DFT results

crystal & space group & case & theory & min. optical phonon freq. at Γ (imag. as negative) [cm⁻¹] \\
\hline
strontium lead fluoride (SrPbF$_6$) & R$\bar{3}$ & at the lattice parameters of SrSnF$_6$ & GGA-PBEsol & 47.92 \\
ZrPdSi & P-62m & - & GGA-PBEsol & 97.40 \\